Computed values

crystal  system  functional  remark  KIE (kH/kD) of the reverse reaction at 125 °C  KIE (kH/kD) of the reverse reaction at 400 °C
O vacancy near the interface of SiO2 on the polar faces of GaN  1.1 Å into the amorphous SiO2 from interface 2, the N face, (000-1), of GaN against SiO2, total charge 0, reaction: Si-Si + H2O → Si-OH + H-Si  r2SCAN + harmonic transition-state theory  one path at one site in one model; an end point may not be fully relaxed; the path dips below its end; only H's modes are counted; no tunnelling; not checked against measurements  2.7  1.9
an N dangling bond (backed by two Si) near the interface of Si2N2O on Si(001)  3.2 Å into the amorphous Si2N2O from interface 2, total charge 0, reaction: N• + H2 → N-H + H  r2SCAN + harmonic transition-state theory  one path at one site in one model; only one step of a longer route, starting from an intermediate; only H's modes are counted; no tunnelling; not checked against measurements  2.0  1.8
a regular Si-O bond near the interface of HfO2/nitrided SiO2 on Si(001)  1.4 Å into the amorphous SiO2 from interface 2, the first interface of SiO2 with HfO2, total charge 0, reaction: Si-O + H2O → Si-OH + H-O  r2SCAN + harmonic transition-state theory  one path at one site in one model; only H's modes are counted, with one too many at the saddle; no tunnelling; not checked against measurements  0.7  0.8
threefold As with two Ga and one As neighbour, carrying a dangling bond, near the interface of Al2O3 on As-terminated GaAs(001)  1.6 Å into the GaAs from interface 2, the lower As-terminated (001) face of GaAs against Al2O3, total charge +1, reaction: As-H + H in a bond of the channel → bare As + H2  r2SCAN + harmonic transition-state theory  one path at one site in one model; a route with other bond changes is lower; the bonds that change differ from those named; an end point may not be fully relaxed; the path dips below its end; only H's modes are counted, with one too many at the saddle; no tunnelling; not checked against measurements  2.1  1.6
normal In–O bond near the Al2O3/In0.5Ga0.5As interface on the cation-terminated (001) face  0.5 Å into the amorphous Al2O3 from interface 1, the upper cation-terminated (001) face of In0.5Ga0.5As against Al2O3, total charge 0, reaction: In-O + H2O → In-OH + H-O  r2SCAN + harmonic transition-state theory  one path at one site in one model; the products have a lower arrangement; only H's modes are counted, with one too many at the saddle; no tunnelling; not checked against measurements  0.8  0.8